Calculations on Ge–Sn oxidation by H2O2(aq) in GeSn modeled as the GeF3-SnH3 cluster (3 more waters included explicitly, 1 mol dm⁻³ etchant, oxidation proceeds stepwise) with ωB97M-V/SMD//B3LYP-D4 (remark: this method missed its lab check) yield an electronic energy of the first intermediate relative to the separated reactants (adduct) of -28.6 kJ/mol, an electronic energy of the second transition state relative to the separated reactants (Sn-O forms, Ge-Sn breaks and Ge-O breaks) of 8.9 kJ/mol, an electronic energy of the second intermediate relative to the separated reactants (with the bond broken and nothing in its place) of -37.1 kJ/mol, an electronic energy of the third transition state relative to the separated reactants (Sn-O forms and Sn-O breaks) of -4.7 kJ/mol and an electronic energy of the third intermediate relative to the separated reactants (with the bond broken and nothing in its place) of -20.3 kJ/mol.
Calculations on the cleavage of the In–O bond by H3PO4 in water for the In(OH)2(H2O)-OIn(OH)2(H2O) cluster model of In2O3 (plus 3 explicit H2O, etchant conc. 1 M, route beginning with attachment of the incoming group to the metal) with ωB97M-V/SMD//B3LYP-D4 (remark: this method missed its lab check; includes the metal's uptake of water; the metal may hold too few waters; forms with a further bridge, which can be much lower, were left out) yield an electronic energy of the first intermediate relative to the separated reactants (with the bond whole and a new group other than water on the metal) of -206.9 kJ/mol, an electronic energy of the second transition state relative to the separated reactants (In-O forms and H transfer) of -173.2 kJ/mol and an electronic energy of the third transition state relative to the separated reactants (In-O breaks) of -161.8 kJ/mol.